We ran r²SCAN on NiAs-type PtPb and found that its density is 14.97 g cm⁻³, its cohesive energy per atom is 4.56 eV atom⁻¹ and its density of states at the Fermi level is 0.47 per eV per atom.
We ran r²SCAN on rock-salt LuTe and found that its density is 9.21 g cm⁻³, its cohesive energy per atom is 4.53 eV atom⁻¹ and its density of states at the Fermi level is 0.54 per eV per atom.
When FeGeO$_3$(OH) [P2$_1$, no. 4] is calculated with r2SCAN+U, the density is 5.25 g cm⁻³.
When the holmium nickel carbide HoNiC$_2$ [Amm2, no. 38] is calculated with r²SCAN, the density is 8.68 g cm⁻³, the E$_{compound}$ − E$_{competing}$ phases is -72 meV per atom and the density of states at the Fermi level is 0.25 per eV per atom.
When the manganese fluoride Mn$_3$F$_8$ [P2$_1$/c, no. 14] is calculated with r2SCAN+U+rVV10, the density is 3.67 g cm⁻³ and the E$_{compound}$ − E$_{competing}$ phases is 24 meV per atom.
When the vanadium hydride V$_2$H [Ibam, no. 72] is calculated with r²SCAN, the density is 5.91 g cm⁻³, the E$_{compound}$ − E$_{competing}$ phases is 22 meV per atom, the cohesive energy per atom is 4.06 eV atom⁻¹ and the density of states at the Fermi level is 0.72 per eV per atom.
When the magnesium platinum oxide Mg$_6$PtO$_8$ [Fm$\bar{3}$m, no. 225] is calculated with r²SCAN, the density is 5.15 g cm⁻³ and the cohesive energy per atom is 5.10 eV atom⁻¹.
When L21 Ni$_2$TiGa is calculated with r²SCAN, the density is 7.87 g cm⁻³, the cohesive energy per atom is 4.76 eV atom⁻¹ and the density of states at the Fermi level is 0.84 per eV per atom.
We ran r2SCAN+rVV10 on the Cs-Ca-Bi compound CsCaBi [P6$_3$/mmc, no. 194] and found that its density is 4.55 g cm⁻³, its E$_{compound}$ − E$_{competing}$ phases is 228 meV per atom and its cohesive energy per atom is 2.54 eV atom⁻¹.
When CsRbTe [Pnma] is calculated with r2SCAN+rVV10, the density is 4.02 g cm⁻³, the E$_{compound}$ − E$_{competing}$ phases is -22 meV per atom and the cohesive energy per atom is 2.62 eV atom⁻¹.
We ran r²SCAN on Na2MoPdAs2 [P21/m] and found that its density is 5.56 g cm⁻³, its cohesive energy per atom is 3.40 eV atom⁻¹ and its density of states at the Fermi level is 0.406 per eV per atom.
We ran r²SCAN on CaEu(CO3)2 [Pmn21] and found that its density is 4.30 g cm⁻³, its E$_{compound}$ − E$_{competing}$ phases is 7 meV per atom and its cohesive energy per atom is 6.06 eV atom⁻¹.